Simulation summary

compound	case	method	remark	peak cross-section of the O K-edge absorption (1st of 2 peaks) [Mb]	peak cross-section of the O K-edge absorption (2nd of 2 peaks) [Mb]
low-density a-InGaZnO₄ model with ρ = 5.53 g·cm⁻³	O atom (of a hydroxyl; neighbours Ga at 1.95 Å (which has 4 O), Zn at 1.98 Å (4 O); H at 1.002 Å; 1.0 Å from the defect) at interstitial H (charge +1; as a hydroxyl; nearest metals Ga at 2.3 Å, Zn at 2.3 Å, Zn at 2.7 Å, Ga at 2.8 Å and In at 3.0 Å), 1 eV broadening, energy scale calibrated to ZnO's measured peak	r2SCAN with half a core hole	not checked against measurements; a learned potential made the glass	1.26	1.53